Calculated properties

Compound & Symmetry & Case & Functional & Remark & Result \\
\hline
aluminum nitride (AlN) & - & $\mathrm{Cl_{N}}$, charge -1, spin 1/2, about Cs symmetry, nucleus: Al with 3 N at 1.89 to 1.99 Å and 1 Cl at 2.31 Å, with the most spin & PBEsol on HSE06 geometries & - & e²qQ/h of ²⁷Al 6.09 MHz; spin-up minus spin-down electron count in the atom's Voronoi cell 0.192 electrons \\
α-alumina & R$\bar{3}$c & $\mathrm{H_{i}}$–$\mathrm{O_{i}}$ complex, charge 0, spin 1/2, about C1 symmetry, nucleus: Al with 6 O at 1.84 to 2.06 Å, 1.89 Å from the atom with the most spin & HSE06 hybrid DFT & this charge is never the stable one; the sign means little, as η is near 1 & e²qQ/h of ²⁷Al -5.42 MHz; nuclear quadrupole coupling asymmetry η 0.95 \\